According to rVV10, C5H5BrNO4Re (P-1) (under 2 GPa) has a first-shell Br bond distance (max.) of 1.899 Å and a volume change of -8.827 %.
According to HSE06, Li2ZnBr2I2 (P1) (ε_[010] = -1%, uniaxial) has a first-shell Br bond distance (max.) of 2.545 Å and an average Poisson strain of 0.383 %.
At the r²SCAN+D3(BJ) level, CBr4N2S3 (Pna21) (at 1 GPa) shows a first-shell Br bond distance (max.) of 2.671 Å and a volume change of -6.261 %.
At the r2SCAN level, NaGaCl3Br (Cm) (ε_[010] = -1.2%, uniaxial) shows a first-shell Br bond distance (max.) of 2.329 Å.
At the HSE06 level, Na2ZnBr4 (Cmmm) (+1% biaxial strain in the (001) plane) shows a first-shell Br bond distance (max.) of 2.982 Å and an out-of-plane strain ε⊥ for the (001) orientation of -0.508 %.
According to HSE06+D3, Ti2I5Br (Amm2) has a first-shell Br bond distance (max.) of 2.515 Å.
At the HSE06+D3 level, SeBr3 (Cm) (under 2 GPa) shows a first-shell Br bond distance (max.) of 2.698 Å and a volume change of -16.21 %.
At the r²SCAN+D3(BJ) level, C7H5Br2NO2 (P-1) (ε_[010] = -1%, uniaxial) shows a first-shell Br bond distance (max.) of 1.897 Å and an average Poisson strain of 0.261 %.
According to HSE06+D3, C7H7BrN2S (P-1) (at 2 GPa) has a first-shell Br bond distance (max.) of 1.881 Å and a volume change of -11.96 %.
At the HSE06+D3 level, C4H5BrClN3 (P-1) shows a first-shell Br bond distance (max.) of 1.869 Å.
According to r2SCAN, C13H11Br2N2Sb (Cm) (-0.8% biaxial strain parallel to (001)) has a first-shell Br bond distance (max.) of 3.054 Å.
According to r²SCAN+D3(BJ), Ti2Cl3Br3 (Amm2) has a first-shell Br bond distance (max.) of 2.580 Å.
At the r²SCAN+D3(BJ) level, C10H6Br2AgI4N2 (P-1) (under 1 GPa) shows a first-shell Br bond distance (max.) of 2.622 Å and a volume change of -6.911 %.
According to r²SCAN+D3(BJ), C26H12Br4GaS14 (P2_1/m) (-1.6% biaxial strain parallel to (001)) has a first-shell Br bond distance (max.) of 2.343 Å.
According to HSE06+D3, O2BrF (Cc) (under 2 GPa) has a first-shell Br bond distance (max.) of 1.597 Å and a volume change of -12.44 %.
At the HSE06+D3 level, C6H5BrN2 (P-1) shows a first-shell Br bond distance (max.) of 2.077 Å.
According to HSE06+D3, AlBrI2 (P-1) has a first-shell Br bond distance (max.) of 2.251 Å.
At the r2SCAN level, TlPbI2Br (Pmmm) (under 2 GPa) shows a first-shell Br bond distance (max.) of 2.809 Å and a volume change of -9.049 %.
According to r²SCAN+rVV10, the gallium bromide GaBr2 (C2/m) (under 1.5 GPa) has a first-shell Br bond distance (max.) of 2.462 Å and a volume change of -7.739 %.
According to HSE06+D3, C7H4BrNS (P2_1) (under 1.5 GPa) has a first-shell Br bond distance (max.) of 1.887 Å and a volume change of -11.26 %.
At the r²SCAN+rVV10 level, the molybdenum bromide MoBr4 (C2/m) (ε_[001] = +1.6%, uniaxial) shows a first-shell Br bond distance (max.) of 2.653 Å.
At the r²SCAN+D3(BJ) level, GaSeBr7 (Pc) (-1% uniaxial strain along [100]) shows a first-shell Br bond distance (max.) of 2.354 Å.